Calculated properties

When CoGaB in C2/m is calculated with r²SCAN, the total magnetic moment per atom is 0.00 Bohr magnetons per atom.
When GeNbO4 in P21/c is calculated with r²SCAN, the total magnetic moment per atom is 0.00 Bohr magnetons per atom.
We ran r2SCAN+U on Sr$_2$NiO$_3$ in No. 71 and found that its total magnetic moment per atom is 0.00 Bohr magnetons per atom.
When NbB6 in R-3m is calculated with r²SCAN, the total magnetic moment per atom is 0.00 Bohr magnetons per atom.
When WRe4OsC3 in Cmc21 is calculated with r²SCAN, the total magnetic moment per atom is 0.00 Bohr magnetons per atom.
We ran r²SCAN on TaNb$_2$O$_5$ in No. 2 and found that its total magnetic moment per atom is 0.00 Bohr magnetons per atom.
When Ho$_5$Cr$_2$O$_{12}$ in No. 5 is calculated with r2SCAN+U (remark: 4f moments left out; the magnetic order is undecided), the total magnetic moment per atom is 0.16 Bohr magnetons per atom.
When BiMg$_2$Se$_3$F in No. 14 is calculated with r2SCAN+rVV10, the total magnetic moment per atom is 0.00 Bohr magnetons per atom.
We ran r²SCAN on NaNbN$_2$ in No. 166 and found that its total magnetic moment per atom is 0.00 Bohr magnetons per atom.
When GaHfF$_7$ in No. 29 is calculated with r2SCAN+rVV10, the total magnetic moment per atom is 0.00 Bohr magnetons per atom.
We ran HSE on InAlO$_3$ in No. 62 and found that its total magnetic moment per atom is 0.00 Bohr magnetons per atom.
We ran r2SCAN+rVV10 on Y3AlSb4 in P3m1 and found that its total magnetic moment per atom is 0.00 Bohr magnetons per atom.